Computed values

BaHgO2 [P6_3/mmc, #194] by PBEsol -> low-frequency dielectric constant 8.5
ScAl2 [P63/mmc] by HSEsol+SOC -> D(E) averaged from about 0.4 eV below to about 0.4 eV above E_F 0.466 states/eV per atom
Y2MoO2 [I4/mmm, #139] by PBEsol (remark: not the ground state) -> D(E) averaged from about 0.2 eV below to about 0.2 eV above E_F 0.445 states/eV per atom, VRH shear modulus G 36.50 GPa, Young's modulus (Voigt–Reuss–Hill average) 95.35 GPa, C11 137.2 GPa, C12 85.77 GPa, C13 54.95 GPa
ordered Zn1.5Cd0.5BiPN4 [P1, #1] by HSE06 -> calculated density 7.306 g/cm^3, avg. NN distance r_NN 1.832 Å, lattice constant a 5.164 Å, cell parameter along the b axis 5.433 Å, c 7.295 Å, average of the 4 shortest interatomic distances from the Bi site 2.346 Å